DFT results

[rev-vdW-DF2] Sn2Au2YCa [P-3m1, #164]: E_f = -0.7 eV atom⁻¹
[MACE-MPA-0 (machine-learned potential)] SnC2N2S2 [P-1, #2] (remark: doubtful: it includes the strain energy of another functional's geometry): E_f = 0.1 eV atom⁻¹
[MACE-MPA-0 (machine-learned potential)] CoLaSb2 [P4/nmm, #129]: E_f = -0.7 eV atom⁻¹
[AM05] PdKF3 [Pm-3m, #221]: E_f = -1.7 eV atom⁻¹
[r2SCAN meta-GGA] Al6GaBN8 [P3m1, #156]: E_f = -1.3 eV atom⁻¹
[SevenNet-l3i5 (machine-learned potential)] NbGeC2 [P3m1, #156]: E_f = 0.3 eV atom⁻¹
[rVV10] HgSn2S3 [I4/mmm, #139]: E_f = -0.4 eV atom⁻¹
[HSE06 hybrid DFT] TlSnSbBr6 [P312]: E_f = -0.8 eV atom⁻¹